Computed values

formula & case & method & remark & result \\
\hline
tetragonal (P42/nmc) ZrO2 with La on 6.25% of the cation sites, Sc on 6.25% of the cation sites and compensating vacancies on 3.12% of the O sites & stress-free, one quasi-random Zr28La2Sc2O62 cell & r²SCAN+rVV10 & the tetragonal cell is distorted, and is tetragonal only on average & average effective coordination number of La 7.1; average bond length lav of La 2.447 Å; average effective coordination number of Zr 6.7; average bond length lav of Zr 2.152 Å; average effective coordination number of Sc 6.3; average bond length lav of Sc 2.135 Å \\
lanthanum and vanadium co-doped tetragonal-phase HfO₂ (P42/nmc), at 6.25% and 6.25% of cation sites, respectively & fully relaxed Hf₂₈La₂V₂O₆₄ supercell, one special quasi-random structure & r²SCAN+rVV10 & the tetragonal cell is distorted, and is tetragonal only on average & average effective coordination number of La 7.7; average bond length lav of La 2.417 Å; average effective coordination number of Hf 6.5; average bond length lav of Hf 2.132 Å; average effective coordination number of V 4.0; average bond length lav of V 1.742 Å \\
La,Ta co-doped antipolar orthorhombic Pbca Hf₀.₅Zr₀.₅O₂ with 6.25% La and 6.25% Ta on the cation sites & -2% biaxial strain relative to the polar phase's (001) plane, lowest-energy orientation for this phase, one Hf₁₄Zr₁₄La₂Ta₂O₆₄ SQS cell & r²SCAN+rVV10 & - & average effective coordination number of La 6.9; average bond length lav of La 2.374 Å; average effective coordination number of Hf 6.8; average bond length lav of Hf 2.137 Å; average effective coordination number of Zr 6.7; average bond length lav of Zr 2.150 Å \\
polar orthorhombic (Pca21) ZrO₂ with La on 6.25% of the cation sites and Cl on 3.12% of the anion sites & fully relaxed Zr₃₀La₂O₆₂Cl₂ supercell, one special quasi-random structure & r²SCAN+rVV10 & - & average effective coordination number of La 6.9; average bond length lav of La 2.416 Å; average effective coordination number of Zr 6.6; average bond length lav of Zr 2.151 Å; average effective coordination number of O 3.3; average bond length lav of O 2.155 Å \\